DFT results

- VO2 (Cmcm, no. 63): HSE06 largest on-site spin moment 1.826 Bohr magnetons
- In3Co2Y3 (P-62m, no. 189): r2SCAN DOS within ~0.2 eV of EF 0.801 states/eV per atom
- Sc2S (P-3m1): r²SCAN+rVV10 formation energy -1.42 eV atom⁻¹
- CuMn4Hf5 (P4/mmm, no. 123), +2.4% axial strain along [110] at fixed cross-section: HSEsol magnetic moment 0.49 μB per atom
- CoPtGeSi (Pm, no. 6): r2SCAN formation energy -0.45 eV atom⁻¹
- Sc3Cu2Hg (P4/mmm): PET-OMAD-S (machine-learned potential) volume 18.0 Å^3/atom
- Al5Ni4Co (P3m1, no. 156): MACE-MPA-0 (machine-learned potential) elastic stiffness constant C44 58.31 GPa, polycrystalline Poisson's ratio ν (Hill average) 0.322, longitudinal wave velocity of the polycrystalline aggregate 6.250 km/s, polycrystalline transverse sound velocity 3.202 km/s, ΘD (elastic) 456.0 K
- CoPt3 (Pm-3m), +2% biaxial strain in the (110) plane, other dimensions held: PBEsol+SOC DOS within ~0.2 eV of EF 1.466 states/eV per atom, largest on-site spin moment 1.927 Bohr magnetons, largest orbital moment magnitude on any atom 0.070 Bohr magnetons [experimental value: unstrained CoPt3 (Cu3Au type, Pm-3m): ordered moment 1.64 μB (for Co, atomically ordered)]